{"formula": "YFe2Si2", "sg": "I4/mmm", "xc": "r2SCAN+rVV10", "shear elastic modulus [GPa]": 74, "Young's modulus E [GPa]": 187}
{"formula": "Ca₂HgZnS₄", "sg": "I4̄2m", "xc": "r2SCAN+rVV10", "shear elastic modulus [GPa]": 6, "Young's modulus E [GPa]": 19}
{"formula": "Bi₂Ge₃O₉", "sg": "P6₃/m", "xc": "r2SCAN+rVV10", "shear elastic modulus [GPa]": 37, "Young's modulus E [GPa]": 91}
{"formula": "Mg₃MoN₄", "sg": "Pmn2₁", "xc": "HSE06 with spin-orbit coupling where it matters, at 300 K", "density of states effective mass of holes calculated with the HSE06 hybrid functional [mₑ]": 3.90}
{"formula": "magnesium germanium diphosphide (MgGeP₂)", "sg": "I4̄2d", "xc": "r2SCAN+rVV10", "volumetric mass density [g/cm3]": 3.01, "E_compound − E_competing phases [meV/atom]": 11, "crystal binding energy relative to isolated atoms [eV/atom]": 3.63, "expt.": "MgGeP2 (sphalerite, F-43m): density = 2.92 g/cm³ (298 K, X-ray)"}
{"formula": "Sn₅Te₆", "sg": "R3̄m", "xc": "HSE06+D3", "calculated energy gap [eV]": 0.00}
{"formula": "ScCrC₂(0001)", "sg": "P6₃/mmc", "xc": "r²SCAN", "specific surface energy [J m-2]": 2.61}
{"formula": "L12 MnNi₃", "xc": "r²SCAN", "volumetric mass density [g/cm3]": 8.59, "E_compound − E_competing phases [meV/atom]": -33, "crystal binding energy relative to isolated atoms [eV/atom]": 4.48, "density of states at the Fermi level [per eV per atom]": 0.44}